Simulation summary

Task: estimate the DFT (PBE) result for the (110) surface of SnGe (F-43m) (8.8 Å film, hydrogen-capped).
Answer: ionisation energy 4.55 eV

Task: estimate the r2SCAN meta-GGA result for a sheet of CdGeBr2Cl4.
Answer: computed energy band gap 2.64 eV

Q: What does DFT (PBE) give for tetragonal BST 50/50 (P4/mmm, #123)?
A: The theoretical density is 5.480 g/cm^3, the ⟨d_NN⟩ is 2.154 angstrom, the a-axis lattice constant is 5.633 angstrom, the c is 3.979 angstrom and the average distance from Ti to its 6 nearest neighbors is 1.991 angstrom.

Task: estimate the DFT-LDA result for Ta2N (P-31m).
Answer: DOS near E_F (about ±0.4 eV) 0.358 states/eV per atom

Q: What does DFT (PBE) give for the neutral Bi self-interstitial in orthorhombic Bi₄O₄Cl₃Br (Amm2, #38) (24-atom supercell)?
A: The M_tot per cell is 1 μB and the maximum site-projected spin moment is 0.229 μB.

Q: What does MACE-MPA-0 (machine-learned potential) give for cubic Cu₄SO (P4̄3m, #215)?
A: The maximum zone-centre vibrational frequency of the computational cell is 461.1 cm^-1.

Task: estimate the DFT (PBE) result for tetragonal zirconium oxide (remark: doubtful: it includes the strain energy of another functional's geometry).
Answer: formation energy -3.41 eV/atom
In the lab, ZrO2 (phase not stated) shows a formation enthalpy of -1101.3 kJ/mol (298 K).

Q: What does PBE+D3(BJ) give for orthorhombic WTaS₄ (Pmma, #51)?
A: The formation energy is -1.06 eV/atom.

Q: What does PBE+D3(BJ) give for rhombohedral Ge₂MoCrTe₆ (R3, #146)?
A: The magnetization M is 0.52 Bohr magnetons per atom.

Q: What does DFT (PBEsol) give for chalcopyrite CdSiAs2 (I-42d)?
A: The elastic modulus C44 is 44.07 GPa, the ν_VRH is 0.292, the longitudinal sound velocity v_l (polycrystalline) is 4.657 km/s, the transverse elastic wave velocity in the polycrystal is 2.523 km/s and the θ_D^el is 292.0 K.

Task: estimate the DFT (PBEsol) result for a neutral Ba vacancy in Ba2AlTaO6 (Fm-3m) (40-atom cell) (remark: doubtful: the moment doesn't fit the electron count, so bands are partly filled on this k-mesh).
Answer: M_tot per cell 0.667 μB and maximum site-projected spin moment 0.028 μB

Q: What does DFT (PBE) give for the tetragonal AlSc₄N₅(110) surface (I4/mmm, #139) (8.9 Å thick film)?
A: The computed E_g (direct) is 0.434 eV.

Q: What does DFT (PBEsol) give for trigonal lanthanum yttrium sulfide (P3m1, #156)?
A: The a-axis lattice constant is 4.490 angstrom, the c is 6.871 angstrom, the theoretical density is 4.485 g/cm^3, the ⟨d_NN⟩ is 2.760 angstrom and the minimum atomic pair distance r_min is 2.663 angstrom.

Task: estimate the HSE06@PBE result for the trigonal Ge₅Si(112̄0) surface (P3m1, #156) (H-terminated 6.1 Å slab).
Answer: computed energy band gap 1.89 eV

Task: estimate the MACE-MPA-0 (machine-learned potential) result for tetragonal NbTaK₂O₆ (P4/mmm, #123).
Answer: elastic modulus C44 88.73 GPa, ν_VRH 0.235, longitudinal sound velocity v_l (polycrystalline) 7.422 km/s, transverse elastic wave velocity in the polycrystal 4.365 km/s and θ_D^el 609.2 K

Task: estimate the HSE06@PBE result for the orthorhombic tantalum(V) oxide(100) surface (Cmmm, #65) (3.9 Å thick film).
Answer: E_vac − E_CBM 3.20 eV
In the lab, Ta2O5 (phase not stated) shows an electron affinity of 3.3 eV.